Simulation summary

[r2SCAN+rVV10] CaC18 (space group P-62m): CIELAB lightness L* = 55, CIELAB red-green coordinate a* = 14, colour coordinate b* = 19, C*_ab = 23
[r²SCAN] Mn2Co5SiB2 (space group No. 127): plasma frequency = 2.51 eV, root-mean-square Fermi velocity = 2.43 ×10⁵ m/s, resistivity–mean free path product (ρλ) = 20.5 ×10⁻¹⁶ Ω m², minimum unscreened plasma frequency = 2.11 eV, max. plasma freq. = 3.16 eV, ρλ product along the best axis = 13.2 ×10⁻¹⁶ Ω m²
[r²SCAN] AgAu4Ga (space group No. 74): average Ag Bader charge = 0.24 e, average Au Bader charge = -0.25 e, average Ga Bader charge = 0.77 e
[r²SCAN] Ni6ZnGe (space group No. 187): elastic modulus c11 = 317 GPa, elastic modulus c12 = 157 GPa, elastic modulus c13 = 125 GPa, elastic modulus c33 = 364 GPa, elastic modulus c44 = 62.7 GPa